Computed values

1. Ca5LaMg6 in Immm: r²SCAN La 5d orbital occupancy per atom 3.3, lanthanum 5d band centre (filled states only, Fermi level at zero) -1.00 eV, La 4f orbital occupancy per atom 0.1, lanthanum 4f band centre (filled states only, Fermi level at zero) -0.50 eV
2. CsRb5O2 in Amm2: r2SCAN+rVV10 mean atomic volume 53.3 A^3/atom